Simulation summary

At the r2SCAN on r2SCAN+rVV10 geometries level, an O atom (in C4O4W; bonded to C; O-C 1.15 Å; one of 3 alike) of reacted W(CO)6 (split into C4O4W (on Ir and O) and 2 × CO (on Ir)) on p(2×2)-O/Ir(111) (0.25 ML, fcc hollow) (at a coverage of 0.98/nm²) (remark: other products may be lower) shows a Bader effective charge of oxygen in the ground state of -1.11 e, a Bader charge on core-ionised O, counting the hole's positive charge of -0.72 e, a Bader electrons gained by the adsorbate upon core-hole creation (overestimates the charge transfer) of 0.90 and a range of initial-state O 1s core-level shifts among like atoms (max − min) of 0.35 eV. According to transition-state theory with Eckart tunneling on CCSD(T)//ωB97X-D3(BJ), the gas-phase reaction HN(CH3)2 + cyclo[NHSiH2NHSiH2] → CH3N(CH3)SiH2NHSiH2NH2 (second reactant: a molecular model of a silazane ring of two Si; surface modeled: silicon nitride) (remark: not checked against measurements; a structure keeps a stray imaginary mode) has a log₁₀ of the rate coefficient in cm³ molecule⁻¹ s⁻¹ at 100 °C in the high-pressure limit of -19.7, a log₁₀ of the rate coefficient in cm³ molecule⁻¹ s⁻¹ at 200 °C in the high-pressure limit of -18.6, a log₁₀ of the rate coefficient in cm³ molecule⁻¹ s⁻¹ at 300 °C in the high-pressure limit of -17.8 and a log₁₀ of the rate coefficient in cm³ molecule⁻¹ s⁻¹ at 400 °C in the high-pressure limit of -17.3. At the HSE06 on r2SCAN+rVV10 geometries level, ZrO2:Ti (Pca2₁, Ti on 6.25% of cation sites) ((111) layer under equibiaxial strain of +1%, one Zr30Ti2O64 special quasi-random cell, domain-wall-free switching with interchange of spacer and polar sublayers) (remark: not checked against measurements) shows a polarization switching barrier of 29.1 meV per formula unit. At the dielectric-dependent range-separated hybrid r2SCAN level, interstitial C inside the layer in free-standing monolayer 2H-MoSe2 (remark: the same atoms are lower as another defect; such values missed their lab check) shows a charge-state transition level (+1/0) referenced to the VBM of 0.38 eV, a charge-state transition level (+1/0) under the CBM of 2.06 eV and an ε(+1/0) − E_vac of -5.61 eV. At the HSE06 level, Chevrel-phase TlMo6Se8 (r2SCAN lattice parameters and atomic positions) shows a ρ₀λ product along a (constant mean free path approximation) of 50.7 ×10⁻¹⁶ Ω m², a (ρ₀λ)_c, constant mean free path of 53.2 ×10⁻¹⁶ Ω m² and a resistivity × mean free path (constant MFP, based on direction-averaged conductivity) of 51.5 ×10⁻¹⁶ Ω m². According to optB88-vdW//rev-vdW-DF2, the reaction SiF3CH3* → CH3* + SiF3* on Si-terminated tetragonal WSi2(112) (remark: the same calculation in rev-vdW-DF2 missed its lab check) has an activation barrier relative to the adsorbed reactant of 1.53 eV and an ETS − E(gas-phase reactant) of 1.15 eV. At the transition-state theory on optB88-vdW//r2SCAN+rVV10 level, the reaction Hf(NMe2)4 → Hf(NMe2)3* + NMe2* (Hf(NMe2)4 = tetrakis(dimethylamido)hafnium) at a full inhibitor layer of C6H6 (bound by C6H6 → C6H6*; 2.5 per nm²), less one molecule per cell, on bare Ru(0001) surface (A = 1.57 nm², P = 10 Pa) (remark: not checked against measurements; the inhibitors move aside, over an unknown barrier; the product can fall back, so it assumes a further step that takes 1 s; with estimated vibrations) shows a log10(r_net / s⁻¹) per site at 150 °C, competing reactions neglected of -7.0, a log10(r_net / s⁻¹) per site at 250 °C, competing reactions neglected of -9.5 and a log10(r_net / s⁻¹) per site at 350 °C, competing reactions neglected of -11.1. At the ωB97M-V/SMD//B3LYP-D4 level, the aqueous cleavage of the Si-Si bond of Si(OH)F2-SiH3 (a cluster model of silicon) by HF (3 further explicit waters, etchant at 1 mol/L, an alternative to the lowest path found, associative path) (remark: this method missed its lab check) shows a Gibbs free energy of activation ΔG‡ at 25 °C for the greatest climb from the reactants or any previously reached minimum of 96.5 kJ mol⁻¹. At the ωB97M-V/SMD//B3LYP-D4 level, the reaction in which H2SO5 oxidizes the Si-Si bond of the silicon model cluster SiH(SiH3)2-SiH3 in water (+3 explicit H2O, [preassociated etchant] = 1 M, one-step oxidation) (remark: this method missed its lab check; probably too high, as this functional overestimates saddles with a long O-O bond) shows an electronic energy of the transition state relative to the separated reactants (2 Si-O bonds form, Si-Si breaks, O-O breaks and 2 H transfers) of 85.6 kJ/mol. At the binary-encounter-Bethe (BEB) theory on Hartree-Fock orbitals with an ωB97M-V threshold level, gaseous SnF2(OH)2 (name: difluorodihydroxotin) (remark: not checked against measurements) shows a total electron impact ionisation cross-section at 15 eV of 0.229 Å², a total electron impact ionisation cross-section at 20 eV of 1.33 Å², a total electron impact ionisation cross-section at 30 eV of 3.92 Å², a total electron impact ionisation cross-section at 50 eV of 6.60 Å², a total electron impact ionisation cross-section at 70 eV of 7.67 Å² and a total electron impact ionisation cross-section at 100 eV of 8.07 Å². According to r2SCAN+rVV10, the reaction OH(surface) + HBr(g) → Br(surface) + H2O(g) on OH-covered m-HfO2(001) with 7.6 nm⁻² bridge-bonded OH, after one-for-one Br-for-OH exchange of 0.9 OH nm⁻² (simulation cell with a 1.05 nm² cross-section parallel to the surface) (remark: not checked against measurements) has a mean ΔE_rxn from zero up to this coverage of -0.01 eV. At the transition-state theory on ωB97M-V//r2SCAN+rVV10 level, the reaction O-H* + BCl3 → O-BCl2* + HCl (first ligand exchange) on hydroxylated α-Al2O3(0001) with 15.3 bridging OH/nm² (cell cross-section 1.37 nm² parallel to the surface) (remark: r2SCAN+rVV10 missed its lab check on barriers; the products lie above the transition state) shows a common logarithm of the rate constant in s⁻¹ for the adsorbed reactant to cross the barrier at 100 °C of 8.3, a common logarithm of the rate constant in s⁻¹ for the adsorbed reactant to cross the barrier at 200 °C of 9.2, a common logarithm of the rate constant in s⁻¹ for the adsorbed reactant to cross the barrier at 300 °C of 9.9 and a common logarithm of the rate constant in s⁻¹ for the adsorbed reactant to cross the barrier at 400 °C of 10.3.